Crystal & Space group & Functional & Heat of formation [eV per atom] \\
\hline
ZrAl$_2$N & No. 65 & MS-B86bl & -0.56 \\